DFT results

crystal & symmetry & case & method & result \\
\hline
BGaHfTi$_2$ & P4/mmm, No. 123 & - & BEEF-vdW & lowest optical phonon frequency at Γ (imaginary shown as negative) 103.0 1/cm \\
ordered Sn$_{0.25}$Si$_{0.75}$ & P$\bar{6}$m2, No. 187 & -0.5% [0001] uniaxial strain & DFT-PBEsol & lowest optical phonon frequency at Γ (imaginary shown as negative) 45.93 1/cm; direction-averaged lattice contribution to the thermal conductivity at room temperature 31.66 W m-1 K-1; κ$_L$ perpendicular to c at room temperature 38.17 W m-1 K-1; c-axis phonon thermal conductivity κ$_{ph}$ at room temperature 18.64 W m-1 K-1; mean κ$_{lat}$ of the monoisotopic crystal at room temperature 34.33 W m-1 K-1 \\
HS$_2$Sb & C2/m, No. 12 & (010) in-plane biaxial strain of +2.4%, no out-of-plane cell relaxation & r2SCAN+D3(BJ) & lowest optical phonon frequency at Γ (imaginary shown as negative) -25.15 1/cm \\
cristobalite-type NOP & I2$_1$2$_1$2$_1$, No. 24 & ε$_{biax}$ = +2% in the (010) plane & PET-MAD-S 1.6 (machine-learned potential) & lowest optical phonon frequency at Γ (imaginary shown as negative) 207.1 1/cm; direction-averaged lattice contribution to the thermal conductivity at room temperature 49.91 W m-1 K-1; mean κ$_{lat}$ of the monoisotopic crystal at room temperature 49.97 W m-1 K-1 \\
AuIn$_2$Ti & P4/mmm, No. 123 & -3.6% [001] uniaxial strain & PET-OMat-S (machine-learned potential) & lowest optical phonon frequency at Γ (imaginary shown as negative) 50.86 1/cm \\
BeHgZn3S5 & R3m & - & PET-OMat-S+D3(BJ) (machine-learned potential) & lowest optical phonon frequency at Γ (imaginary shown as negative) 23.88 1/cm \\
MoNbCu3Al3 & P4mm & - & DFT-PBEsol & lowest optical phonon frequency at Γ (imaginary shown as negative) 112.5 1/cm; ab-plane electron-phonon resistivity at room temperature 58.04 μΩ cm; phonon resistivity ρ$_{ph}$ parallel to c at room temperature 79.00 μΩ cm; electron-phonon interaction constant lambda 0.615; electron mean free path λ (300 K) 2.268 nm \\
CoLa$_2$MnSi$_6$ & Amm2, No. 38 & ε$_{biax}$ = -1.5% in the (001) plane & MACE-MPA-0 (machine-learned potential) & lowest optical phonon frequency at Γ (imaginary shown as negative) 97.28 1/cm \\